First-principles data

Task: estimate the DFT (LDA) result for C2Ge3Si4Sn (Imm2).
Answer: theoretical bandgap 0.00 eV

Q: What does DFT (LDA) give for In2S2Te (Imm2)?
A: The density of states within about 0.4 eV of the Fermi energy is 0.134 states/eV per atom and the mixing energy relative to In2Te3 and In2S3 in the Imm2 structure is 10.89 meV/atom.

Q: What does PW91 give for intermetallic Ti6GaAl5(001) surface (C2/m) (5.9 Å thick film) (remark: doubtful: it includes the strain energy of another functional's geometry)?
A: The E_surf is 1.75 J m⁻².

Q: What does DFT-PBEsol give for titanium tantalum oxide (TiTaO4) (P21/c)?
A: The density of states within about 0.4 eV of the Fermi energy is 0.482 states/eV per atom, the spin polarization near the Fermi level is 53.20 % and the maximum spin magnetic moment on a single atom is 0.607 Bohr magnetons.